Calculated properties

With AM05, we obtain for Ag6Ni2RhAu3 (Cmmm) (remark: doubtful: it includes the strain energy of another functional's geometry) an energy of mixing from Ag2NiAu and Ag2RhAu in the P4/mmm structure of 4.180 meV/atom.

With r2SCAN, we obtain for PtPdNi2 (R-3m) a bulk modulus of 202 GPa.

With SG4, we obtain for La10Co2InSn (I4/mmm) (remark: doubtful: the cell and its end members may not have kept one structure) an energy of mixing from La5CoSn and La5CoIn in the P4/mmm structure of -0.839 meV/atom.

Calculations on Ag4CuIn (P4/mmm) with PBEsol yield a volume of 17 Å³/atom.

Calculations on PdSn(110) (Pnma) (9.9 Å slab) with r2SCAN+SOC yield a work function of 4.4 eV.

Calculations on the neutral Hf self-interstitial in HfPd9Bi2 (P4/mmm) (24-atom supercell) with r2SCAN yield a largest shift of a host atom of 1.062 Å.

Calculations on Ni5S8 (C2/m) with r2SCAN yield a volume of 15 Å³/atom.

With vdW-DF2, we obtain for Ti6W3Co2Ni (Cmmm) (remark: doubtful: the cells may be in different spin or electronic states, so their differences needn't come from the stated change) a volume of 16 Å³/atom.

Calculations on Sn substituting for V (7-fold site) in NiV2O6 (Amm2) (1 in 8) with PBEsol (remark: doubtful: the moment doesn't fit the electron count, so bands are partly filled on this k-mesh) yield a net spin moment of the cell of 6.378 μB and a largest spin moment on one atom of 1.452 μB.

With rev-vdW-DF2, we obtain for the (100) surface of Ca4Pd2N (I4/mmm) (4.7 Å film) (remark: doubtful: it includes the strain energy of another functional's geometry) a surface energy of 0.7 J/m2.

With LDA, we obtain for NiCu2Al (I-4m2) a bulk modulus of 189 GPa.

With PBEsol, we obtain for GaAl4As4Sb (I-4m2) (remark: doubtful) a mean electronic relative permittivity of 11.20 and a long-wavelength refractive index (mean over directions) of 3.347.

With PBEsol+U, we obtain for Cs2NaUCl6 (Fm-3m) a largest spin moment on one atom of 2.955 μB.

With r2SCAN, we obtain for iron monoaluminide(001) (Imma) (12.3 Å slab) a work function of 4.4 eV.

With PBEsol, we obtain for Sb substituting for As in Th3P4-type Np3As4 (I-43d) (1 in 16) a lattice constant a of 8.395 Å, a mean distance from the doped site to its 9 nearest neighbours of 3.047 Å and a change in volume per atom of 1.494 %.

Calculations on Br substituting for F in PdPbF6 (R-3) (1 in 24) with RS-DDH yield a calculated widest gap near the Fermi level of 3.554 eV and a calculated gap between filled and empty levels of 3.554 eV.

Calculations on TiAl2 (Cmmm) with rev-vdW-DF2 yield a density of states within about 0.4 eV of the Fermi level of 0.483 states/eV per atom.

Calculations on a neutral vacancy on the Fe sublattice in RuFeP4 (P2/m) (24-atom host supercell, chemical potentials taken from the elemental phases) with PBEsol yield a defect formation energy of 4.0 eV.

Calculations on a neutral Pd vacancy in Pd2Ni (I4/mmm) (27-atom cell) with r2SCAN+rVV10 yield a net spin moment of the cell of 14.56 μB.

With SevenNet-l3i5 (machine-learned potential), we obtain for Sc4RhNi2(0001) (R-3m) (7.2 Å slab) a surface energy of 0.6 J/m2.

With HISS, we obtain for HfZrGa2 (I4_1md) a calculated band gap of 0.0 eV.

Calculations on Zn on the Pt site in Cr3Si-type Nb3Pt (1-in-8 replacement) with r2SCAN yield a substitution energy of 1.3 eV.

With PET-OMAD-S (machine-learned potential), we obtain for a neutral vacancy on the Ag sublattice (site 1 of 2) in Ag3BiSe4 (Pmn2_1) (32-atom host supercell, chemical potentials taken from the elemental phases) (remark: doubtful: the cells may differ in a second way, such as a distortion that only some of them made, so their differences needn't come from the stated change) a defect formation energy of 0.6 eV.

Calculations on alpha-copper pyrovanadate(010) (10.2 Å slab) with PBEsol (remark: not the ground state) yield a surface energy of 0.4 J/m2.

Calculations on Zr2Mo3Ge4 (P2_1/c) with PET-OMat-S (machine-learned potential) yield a bulk modulus of 160 GPa.

Calculations on the neutral Sr self-interstitial in Sr4RuFeO8 (Cmmm) (28-atom supercell) with r2SCAN yield a largest shift of a host atom of 0.502 Å.

Calculations on CsVSSe2(010) (P-1) (6.6 Å slab) with r2SCAN+rVV10 (remark: doubtful: it includes the strain energy of another functional's geometry) yield a surface energy of 0.3 J/m2.

Calculations on neutral antisite W on the Mo sublattice (14-fold site) in WMo (R3) (32-atom supercell) with r2SCAN yield a mean outward shift of the defect site's first shell of neighbours of 0.000 Å and a largest shift of a host atom of 0.015 Å.

Calculations on Li5AgV2S6Se2 (Cm) with HSE06 yield an onset of strong absorption (10 per μm) of 2.939 eV, a reflectance at 589 nm of 14.90 %, a refractive index at 589 nm of 2.257, an extinction coefficient at 589 nm of 0.000, a refractive index at 193 nm of 1.445 and an extinction coefficient at 193 nm of 1.240.

Calculations on Ti2MoCu (Fm-3m) with PET-OMAD-S (machine-learned potential) yield a volume of 14 Å³/atom.

Calculations on Na substituting for Li in K2Li2RhO4 (C2/m) (25% Na) with HSE06 yield a calculated gap between filled and empty levels of 1.647 eV, a net spin moment of the cell of 2 μB and a largest spin moment on one atom of 0.608 μB.

With v2-sregTM, we obtain for TiSn2S6 (P-31m) a calculated band gap of 0.4 eV.